Cd<sub>2</sub>Pt<sub>4</sub>Y<sub>3</sub>Ca (C2) by DFT-PBEsol => near-Fermi-level density of states (DOS, window half-width ≈ 0.4 eV) 0.551 states/eV per atom, isotropic shear modulus μ (Hill approximation) 35.72 GPa, Hill-averaged Young's modulus 96.33 GPa, maximum phonon frequency at Γ (simulation cell) 225.8 cm^-1, mixing enthalpy with respect to Immm Ca<sub>2</sub>Pt<sub>2</sub>Cd and Immm Y<sub>2</sub>Pt<sub>2</sub>Cd -1.080 meV per atom, Poisson's ratio ν<sub>H</sub> in the Hill approximation 0.348
CrVNb<sub>4</sub>C<sub>2</sub>N<sub>4</sub> (Cm), +1.5% (100) biaxial strain by AM05 => near-Fermi-level density of states (DOS, window half-width ≈ 0.4 eV) 0.416 states/eV per atom